Crystal, Space group, System, Theory, Remark, Log10 of the permeability in atoms/(m s) (100 °C), Log10 of the permeability in atoms/(m s) (400 °C), Log10 of the permeability in atoms/(m s) (800 °C)
ScAl, "Pm-3m, cubic", "S interstitial migration, at 1 bar S2, assuming a dilute solution and no compound formation", r2SCAN + harmonic transition-state theory, "not checked against measurements; the whole cell distorts at a saddle, so it may depend much on the cell's size; beyond the dilute limit, so only a formal value", 16.5, 17.0, 17.3